Computed values

formula & system & method & remark & result \\
\hline
gaseous SiPhCl2 & name: dichloro(phenyl)silicon & G0W0@ωB97X-D3(BJ)//ωB97X-D3(BJ) & not checked against measurements & negative of the energy of occupied level 1 relative to vacuum, counted from the highest, degenerate levels grouped 8.3 eV; negative of the energy of occupied level 2 relative to vacuum, counted from the highest, degenerate levels grouped 9.6 eV; negative of the energy of occupied level 3 relative to vacuum, counted from the highest, degenerate levels grouped 9.9 eV; negative of the energy of occupied level 4 relative to vacuum, counted from the highest, degenerate levels grouped 11.5 eV; negative of the energy of occupied level 5 relative to vacuum, counted from the highest, degenerate levels grouped 11.8 eV; negative of the energy of occupied level 6 relative to vacuum, counted from the highest, degenerate levels grouped 11.8 eV \\
gaseous TiF(OH)2 & name: fluorodihydroxotitanium & G0W0@ωB97X-D3(BJ)//ωB97X-D3(BJ) & not checked against measurements & negative of the energy of occupied level 1 relative to vacuum, counted from the highest, degenerate levels grouped 8.3 eV; negative of the energy of occupied level 2 relative to vacuum, counted from the highest, degenerate levels grouped 12.2 eV; negative of the energy of occupied level 3 relative to vacuum, counted from the highest, degenerate levels grouped 12.5 eV; negative of the energy of occupied level 4 relative to vacuum, counted from the highest, degenerate levels grouped 14.3 eV; negative of the energy of occupied level 5 relative to vacuum, counted from the highest, degenerate levels grouped 14.9 eV; negative of the energy of occupied level 6 relative to vacuum, counted from the highest, degenerate levels grouped 17.0 eV \\
gaseous MoHCl4 & name: tetrachlorohydridomolybdenum & G0W0@ωB97X-D3(BJ)//ωB97X-D3(BJ) & not checked against measurements & negative of the energy of occupied level 1 relative to vacuum, counted from the highest, degenerate levels grouped 9.1 eV; negative of the energy of occupied level 2 relative to vacuum, counted from the highest, degenerate levels grouped 10.8 eV; negative of the energy of occupied level 3 relative to vacuum, counted from the highest, degenerate levels grouped 11.7 eV; negative of the energy of occupied level 4 relative to vacuum, counted from the highest, degenerate levels grouped 11.9 eV; negative of the energy of occupied level 5 relative to vacuum, counted from the highest, degenerate levels grouped 12.8 eV; negative of the energy of occupied level 6 relative to vacuum, counted from the highest, degenerate levels grouped 12.9 eV \\
gaseous Ta(SH)5 & name: pentakis(sulfanyl)tantalum & G0W0@ωB97X-D3(BJ)//ωB97X-D3(BJ) & not checked against measurements & negative of the energy of occupied level 1 relative to vacuum, counted from the highest, degenerate levels grouped 9.5 eV; negative of the energy of occupied level 2 relative to vacuum, counted from the highest, degenerate levels grouped 9.9 eV; negative of the energy of occupied level 3 relative to vacuum, counted from the highest, degenerate levels grouped 10.2 eV; negative of the energy of occupied level 4 relative to vacuum, counted from the highest, degenerate levels grouped 10.4 eV; negative of the energy of occupied level 5 relative to vacuum, counted from the highest, degenerate levels grouped 10.7 eV; negative of the energy of occupied level 6 relative to vacuum, counted from the highest, degenerate levels grouped 11.4 eV \\
gaseous SbH(NHMe)2 & name: hydridobis(methylamido)antimony & G0W0@ωB97X-D3(BJ)//ωB97X-D3(BJ) & - & negative of the energy of occupied level 1 relative to vacuum, counted from the highest, degenerate levels grouped 8.5 eV \\
gaseous W(PF3)3 & name: tris(trifluorophosphine)tungsten & G0W0@ωB97X-D3(BJ)//ωB97X-D3(BJ) & not checked against measurements & negative of the energy of occupied level 1 relative to vacuum, counted from the highest, degenerate levels grouped 8.6 eV; negative of the energy of occupied level 2 relative to vacuum, counted from the highest, degenerate levels grouped 8.8 eV; negative of the energy of occupied level 3 relative to vacuum, counted from the highest, degenerate levels grouped 12.7 eV; negative of the energy of occupied level 4 relative to vacuum, counted from the highest, degenerate levels grouped 14.0 eV; negative of the energy of occupied level 5 relative to vacuum, counted from the highest, degenerate levels grouped 15.3 eV; negative of the energy of occupied level 6 relative to vacuum, counted from the highest, degenerate levels grouped 15.6 eV \\
gaseous SiCl(NH2) & name: amidochlorosilicon & G0W0@ωB97X-D3(BJ)//ωB97X-D3(BJ) & - & negative of the energy of occupied level 1 relative to vacuum, counted from the highest, degenerate levels grouped 9.6 eV; negative of the energy of occupied level 2 relative to vacuum, counted from the highest, degenerate levels grouped 11.0 eV; negative of the energy of occupied level 3 relative to vacuum, counted from the highest, degenerate levels grouped 11.9 eV; negative of the energy of occupied level 4 relative to vacuum, counted from the highest, degenerate levels grouped 12.3 eV; negative of the energy of occupied level 5 relative to vacuum, counted from the highest, degenerate levels grouped 14.0 eV; negative of the energy of occupied level 6 relative to vacuum, counted from the highest, degenerate levels grouped 17.6 eV \\
gaseous Co(CO)(NO)(NMe3) & name: carbonyl(nitrosyl)(trimethylamine)cobalt & G0W0@ωB97X-D3(BJ)//ωB97X-D3(BJ) & not checked against measurements; spin-contaminated & negative of the energy of occupied level 1 relative to vacuum, counted from the highest, degenerate levels grouped 7.1 eV; negative of the energy of occupied level 2 relative to vacuum, counted from the highest, degenerate levels grouped 7.3 eV; negative of the energy of occupied level 3 relative to vacuum, counted from the highest, degenerate levels grouped 7.4 eV; negative of the energy of occupied level 4 relative to vacuum, counted from the highest, degenerate levels grouped 7.4 eV; negative of the energy of occupied level 5 relative to vacuum, counted from the highest, degenerate levels grouped 7.7 eV; negative of the energy of occupied level 6 relative to vacuum, counted from the highest, degenerate levels grouped 8.3 eV \\
gaseous CF3CH2OCF2CHF2 & name: 1,1,2,2-tetrafluoroethyl 2,2,2-trifluoroethyl ether & G0W0@ωB97X-D3(BJ)//ωB97X-D3(BJ) & - & negative of the energy of occupied level 1 relative to vacuum, counted from the highest, degenerate levels grouped 12.9 eV; negative of the energy of occupied level 2 relative to vacuum, counted from the highest, degenerate levels grouped 13.5 eV; negative of the energy of occupied level 3 relative to vacuum, counted from the highest, degenerate levels grouped 14.1 eV; negative of the energy of occupied level 4 relative to vacuum, counted from the highest, degenerate levels grouped 15.4 eV; negative of the energy of occupied level 5 relative to vacuum, counted from the highest, degenerate levels grouped 15.7 eV; negative of the energy of occupied level 6 relative to vacuum, counted from the highest, degenerate levels grouped 15.8 eV \\
gaseous WClBr4 & name: tetrabromochlorotungsten & G0W0@ωB97X-D3(BJ)//ωB97X-D3(BJ) & not checked against measurements & negative of the energy of occupied level 1 relative to vacuum, counted from the highest, degenerate levels grouped 8.5 eV; negative of the energy of occupied level 2 relative to vacuum, counted from the highest, degenerate levels grouped 9.8 eV; negative of the energy of occupied level 3 relative to vacuum, counted from the highest, degenerate levels grouped 10.2 eV; negative of the energy of occupied level 4 relative to vacuum, counted from the highest, degenerate levels grouped 10.5 eV; negative of the energy of occupied level 5 relative to vacuum, counted from the highest, degenerate levels grouped 10.7 eV; negative of the energy of occupied level 6 relative to vacuum, counted from the highest, degenerate levels grouped 10.8 eV \\
gaseous YO(OH) & name: hydroxooxoyttrium & G0W0@ωB97X-D3(BJ)//ωB97X-D3(BJ) & not checked against measurements & negative of the energy of occupied level 1 relative to vacuum, counted from the highest, degenerate levels grouped 8.6 eV; negative of the energy of occupied level 2 relative to vacuum, counted from the highest, degenerate levels grouped 9.0 eV; negative of the energy of occupied level 3 relative to vacuum, counted from the highest, degenerate levels grouped 10.7 eV; negative of the energy of occupied level 4 relative to vacuum, counted from the highest, degenerate levels grouped 15.0 eV; negative of the energy of occupied level 5 relative to vacuum, counted from the highest, degenerate levels grouped 23.1 eV; negative of the energy of occupied level 6 relative to vacuum, counted from the highest, degenerate levels grouped 28.3 eV \\
gaseous IrCp(CO)2 & name: dicarbonyl(cyclopentadienyl)iridium & G0W0@ωB97X-D3(BJ)//ωB97X-D3(BJ) & not checked against measurements & negative of the energy of occupied level 1 relative to vacuum, counted from the highest, degenerate levels grouped 7.6 eV; negative of the energy of occupied level 2 relative to vacuum, counted from the highest, degenerate levels grouped 8.4 eV; negative of the energy of occupied level 3 relative to vacuum, counted from the highest, degenerate levels grouped 9.4 eV; negative of the energy of occupied level 4 relative to vacuum, counted from the highest, degenerate levels grouped 10.2 eV; negative of the energy of occupied level 5 relative to vacuum, counted from the highest, degenerate levels grouped 10.2 eV; negative of the energy of occupied level 6 relative to vacuum, counted from the highest, degenerate levels grouped 10.9 eV \\